Computed values

Na2CoAlO4 (C2/m, no. 12) by DFT-PBEsol => mean nearest-neighbour (NN) distance of sodium for a coordination number of 6 2.324 angstrom
jadeite (NaAlSi2O6) by DFT-PBEsol => mean nearest-neighbour (NN) distance of sodium for a coordination number of 6 2.388 angstrom